Simulation summary

compound	system	theory	²⁵Mg NQCC [MHz]	spin density integrated over the atom's Voronoi cell [electrons]
rock-salt MgO	platinum replacing magnesium, charge +1, spin 1/2, about D4h symmetry, nucleus: Mg with 6 O at 2.07 to 2.18 Å, 4.24 Å from the atom with the most spin, mean of 4 alike	r²SCAN on HSE06 geometries	4.60	0.001